Simulation summary

intermetallic YPt2Sn (P63/mmc, #194) by DFT (r2SCAN) -> linear strain along a (%) per 1% increase in volume 0.27, percentage change in lattice constant c for a volume change of 1% 0.47